Task: estimate the DFT-r2SCAN result for interstitial C at the coincidence interface of Si-terminated CoSi2(111) with Ta-terminated WC-type TaN(0001) (one solute atom per 0.86 nm², matched at 7:12 surface cells, rotated by 10.9°, TaN strained by -2.2% and -2.2%) (remark: not checked against measurements; an idealized interface, with no sites tried inside the TaN; it's nearly two separate defects in one place; the conductor would break within itself first).
Answer: free-surface segregation energy from its most stable form, which pushes one Co off its site into an interstice, in bulk CoSi2 (negative if bound) (solute on the CoSi2 fracture surface) -1.05 eV